Calculated properties

| formula | space group | case | theory | remark | result |
|---|---|---|---|---|---|
| Ga_Hf near the a-HfO2/a-InGa3Zn2O8 interface | - | 1.5 Å into the amorphous HfO2 from interface 2, at a site bonded to 6 O, Fermi level at the VBM of amorphous InGa3Zn2O8, against α-Ga and hcp Hf | HISS | one site in one model; a hybrid's energy for a metal is a doubtful reference; not checked against measurements | ΔEf, charge state +1 5.43 eV; ΔEf, charge state -1 9.12 eV |
| monoclinic ZrO2 | P21/c, no. 14 | O–Hf complex (O_i–Hf_Zr), charge +1, spin 1/2, about C1 symmetry, nucleus: O with 3 Zr at 2.07 to 2.15 Å and 1 O at 2.23 Å, 2.23 Å from the atom with the most spin | PBEsol on HSE06 geometries | this charge is never the stable one | isotropic part of the ¹⁷O hyperfine tensor -20.0 MHz; anisotropic ¹⁷O hyperfine coupling constant b (A∥ = a + 2b) -30.1 MHz; nuclear quadrupole coupling constant of ¹⁷O -2.14 MHz; net spin within the atom's Voronoi cell 0.191 electrons |
| pristine (111) facet of Pt | - | ordered monolayer of the carboxylic acid C8H8O2 (R-COOH → RCOO* + ½ H2, R = benzyl), 5 molecules/nm², 2 per cell | BEEF-vdW on rev-vdW-DF2 geometries | not checked against measurements | SAM formation energy per molecule vs the unfunctionalized surface and gas-phase precursor (negative if exothermic) 0.09 eV; substrate workfunction (WF) before SAM deposition 5.92 eV |
| boron-doped GaP (F-43m) with a dopant concentration of 7.7×10²⁰ atoms/cm³ (3.12% of the gallium replaced) | - | neutral dopants arranged periodically, fixed undoped r2SCAN cell, without spin-orbit interaction | LAK on r²SCAN geometries | not checked against measurements | doping-induced valence band edge shift (aligned at the host cores) 0.002 eV; spectral weight retained by the valence band edge 98 %; B contribution to the valence band maximum 0.4 %; doping-induced conduction band edge shift (aligned at the host cores) -0.044 eV; unfolded weight at the conduction band edge Ec 91 %; B-projected weight of the conduction-band edge 2.8 % |
| cubic InP | F-43m, no. 216 | substitutional Fe impurity at the In site (Fe_In), charge -1, spin 2, about D2d symmetry, nucleus: Fe with 4 P at 2.43 Å, part of the defect and with the most spin | DFT-HSE06 | - | net spin within the atom's Voronoi cell 3.669 electrons; s-orbital spin population in the atom's PAW sphere 0.028 electrons; l = 1 component of the spin population in the atom's PAW sphere 0.053 electrons; d-projected spin magnetization within the atom's PAW sphere 3.414 electrons |
| amorphous Ga-Zn oxide (Ga:Zn = 5:1) | - | O atom (bonded to 3 Ga; to 2 Ga without the defect; 3.09 Å from the defect) at an O vacancy with one H 2.0 Å away (charge -1; as H on metal; the missing O was bonded to 3 Ga; the metals nearest to the vacant site are Ga at 1.2 Å, Ga at 1.5 Å, Ga at 2.9 Å, Ga at 3.3 Å and Ga at 3.5 Å) | DFT-r2SCAN | such values missed their lab check; a learned potential made the glass; metals trap two of the electrons; includes a lasting rearrangement of the glass | ¹⁷O QCC (C_Q) 6.08 MHz; quadrupolar asymmetry parameter ηQ 0.43 |
| V_O–2H complex near the interface of a-La2O3 on a-SiO2 | - | at a depth of 0.5 Å in amorphous La2O3 from interface 1 | DFT-HSE06 | one site in one model; a metastable level; includes a wider rearrangement of the stack; this method missed its lab check | +2/+1 trap level above the valence band edge of amorphous La2O3 4.27 eV |
| the fifth transition state in the aqueous cleavage of the Ti-O bond of Ti(OH)3-OSi(OH)3 (a cluster model of a silicate of Ti) by H2O2 (keeping its O-O bond) | - | 3 further explicit waters, etchant at 1 mol/L, a path on which the metal first binds the new group; at this point: Ti-O breaks | ωB97M-V/SMD//B3LYP-D4 | - | Ti(central)–O(leaving) Wiberg index 0.13; intrinsic atomic orbital (IAO) charge on the Ti center 1.46 e; leaving-oxygen IAO charge -0.89 e |
| wurtzite GaN co-doped with Zn (8.33% of cation sites) and Sn (8.33% of cation sites) | - | 0 GPa, one Ga40Zn4Sn4N48 quasirandom supercell, spatially uniform +P to −P switching through P6_3/mmc | r²SCAN+rVV10 | this method missed its lab check; real films switch at far lower fields | homogeneous-switching coercive field from the path's steepest slope, forward 34.8 MV/cm; theoretical intrinsic coercivity from the steepest slope of the polarization-reversal path, backward 34.2 MV/cm |
| ordered Hf0.5Zr0.5O2 | Pc, no. 7 | N at an interstitial site (N_i), total spin moment of 0 μB in the +5 charge state and 1 μB in the +4 charge state, with a metastable structure in the +4 charge state | DD-r²SCAN | one charge is never the lowest (negative U); an unsure charge correction; a lower structure may be missing; such values missed their lab check | energy released on relaxing charge state +5 from the equilibrium geometry of charge state +4 to its own 1.68 eV; energy released on relaxing charge state +4 from the equilibrium geometry of charge state +5 to its own 4.35 eV |
| a single Re adatom on monolayer 1T-PtSe2 | - | unreacted with the surface | DFT-PBEsol | the same calculation in r2SCAN+rVV10 missed its lab check; rests on an intact structure that is metastable against reacting with the surface | adatom adsorption energy vs. free atom, sign chosen so that positive means bound 3.01 eV |
| NH2/NH-terminated β-Si3N4(0001) (6.0 NH2 nm⁻², 6.0 NH nm⁻²) | - | band of the Si-C stretch of CH3 bonded to Si (the lower in wavenumber of 2 such; one mode per cell) at the reacting site after the step N-H* + SiMe2(NMe2)2 → N-SiMe(NMe2)2* + CH4, simulation cell of 1.5 nm² | rev-vdW-DF2 | such values missed their lab check in r2SCAN+rVV10; the product may have lower forms | vibrational frequency in the harmonic approximation 695 1/cm |
| a-In-Ga-O (cation ratio In:Ga = 3:1) | - | O atom (neighbours In at 2.10 Å (which has 5 O), In at 2.15 Å (6 O), In at 2.17 Å (6 O)), quenched, defect-free, sample ID 7, 1 eV broadening applied, energy calibrant: measured ZnO peak | r²SCAN with half a core hole | not checked against measurements; a learned potential made the glass | O K-edge absorption intensity at the top of peak 1 of 2 (as a cross section) 1.24 Mb; O K-edge XAS intensity at the top of peak 2 of 2 (as a cross section) 0.82 Mb |
| near-interface H interstitial at HfO2 on GaAs(110) | - | 6.2 Å into the GaAs from interface 2, the lower (110) face of GaAs against HfO2, bonded to 1 As + 1 Ga at charge +1, bonded to 1 Ga at charge -1 | DFT-r2SCAN | one site in one model; its depth differs with its charge; the same calculation in HSE06 missed its lab check | thermodynamic charge-state transition energy (+1/-1) from the valence band top of GaAs 0.59 eV |
| 4H-SiC | - | C–C complex (C_Si–C_Si), kk configuration on the Si sublattice in 4H, +1 charge state, total spin 1/2, near-C1 symmetry | DD-PBE0 on HSE06 geometries | - | summed spin population Σρ(C) 0.93 electrons; summed spin population Σρ(Si) 0.07 electrons |
| CCCCC adsorbed on Al/Cu-terminated η2-CuAl(001) (axes b < c < a) | - | - | optB88-vdW//rev-vdW-DF2 | the same calculation in rev-vdW-DF2 missed its lab check | formation energy with CH4(g) and H2(g) as reference states 8.97 eV |
| MoOCl4* → MoOCl3* + Cl* on I-precovered, Si-terminated tetragonal MoSi2(112) (5.6 I/nm²) | - | A = 1.24 nm² | rev-vdW-DF2 | this method missed its lab check on clean surfaces' barriers; the surface itself rearranges; the layer rearranges into a higher form than its reference, and a lower one may exist; the search may have missed a lower arrangement of the layer | activation energy (Ea) relative to the adsorbed reactant state 0.28 eV |
| gas-phase dissociative electron attachment e⁻ + NiMe2(cod) → NiMe(cod)⁻ (rearranged) + CH3 | - | cod: 1,5-cyclooctadiene | r²SCAN-D4//ωB97X-D3(BJ) | not checked against measurements | thermochemical threshold at 0 K 1.53 eV |
| amorphous In-Ga oxide (In:Ga = 1:5) | - | H atom (neighbours Ga at 1.58 Å (which has 3 O), In at 2.16 Å (4 O); nearest O at 2.46 and 2.58 Å) at an O vacancy with one H 3.0 Å away (charge 0; as H on metal; the missing O was bonded to 3 Ga; the metals nearest to the vacant site are Ga at 1.6 Å, Ga at 1.8 Å, Ga at 2.2 Å, Ga at 3.5 Å and Ga at 3.5 Å) | LAK on r²SCAN geometries | a learned potential made the glass; this form is never the stable one in HSE06 | s-orbital spin population in the atom's PAW sphere 0.001 electrons |
| gas-phase dissociative electron attachment e⁻ + Hf(OMe)4(OMe2) → Hf(OMe)4⁻ + Me2O | - | - | PBE0-D3(BJ)//ωB97X-D3(BJ) | not checked against measurements | thermochemical threshold at 0 K 1.10 eV |
| Re | P63/mmc | cleavage on the (11-20) plane, cut between atomic planes 1.38 Å apart | DFT-r2SCAN | in r2SCAN the structure is unstable, or nearly so, even before it's strained | energy per unit area to pull the two half-crystals rigidly apart by 1.4 Å 4.904 J m-2; energy per unit area to pull the two half-crystals rigidly apart by 1.9 Å 6.069 J m-2; energy per unit area to pull the two half-crystals rigidly apart by 2.6 Å 7.024 J m-2; energy per unit area to pull the two half-crystals rigidly apart by 3.6 Å 7.572 J m-2; unrelaxed W_sep at large separation 7.764 J m-2 |
| NH3* dissociation to NH2* + H* on CH2CHCHCH2/Mo(110) with 1.8 CH2CHCHCH2 species/nm² | - | A = 1.12 nm² | harmonic transition-state theory on rev-vdW-DF2 | this method missed its lab check on clean surfaces' barriers; the layer has a lower arrangement that the search missed | log10(kf/s⁻¹) at 200 °C 6.4; log10(kf/s⁻¹) at 300 °C 7.4; log10(kf/s⁻¹) at 400 °C 8.2; log10 kb (s⁻¹ per site, unit coverages) at 300 °C -2.8 |
| one adsorbed Os atom on the bare (10-10) surface of AlN | - | - | rev-vdW-DF2 | the same calculation in r2SCAN+rVV10 missed its lab check on metal adatoms; a lower site may have been missed; functionals disagree on its spin | adatom adsorption energy, E_ads = E(slab+atom) − E(slab) − E(atom) -3.501 eV |
| gaseous AlH3(PH3) | - | name: trihydrido(phosphine)aluminium | G0W0@ωB97X-D3(BJ)//ωB97X-D3(BJ) | - | ionization energy of occupied level 1, counted from the highest, degenerate levels grouped 10.5 eV |